First-principles data

Formula; Symmetry; Method; Log moment slope with log volume; Hydrostatic bulk modulus [GPa]
LaY₁₂Co₆; Im-3; r2SCAN meta-GGA; 2.84; 40.8